DFT results

## triclinic La8CuSn2 (space group P-1, no. 2), (010)-oriented surface, 19.3 Å thin film
HSE03 results
remark: doubtful: it includes the strain energy of another functional's geometry
surface energy: 0.88 J/m2